According to RPBE//r²SCAN+rVV10, the reaction Ge2H6(g) → Ge2H5* + H* (dissociative adsorption) at two bonded surface atoms (bare Si and bare Si) on Si(110) surface with its remaining dangling bonds terminated by H (A = 1.25 nm² per surface cell) (remark: r2SCAN+rVV10 missed its lab check on barriers) has an E_a from the adsorbed state of 0.27 eV, an energy of the transition state above the separated reactants of 0.42 eV and an energetic span δE, max(E_j − E_i) with state j after state i of 0.42 eV.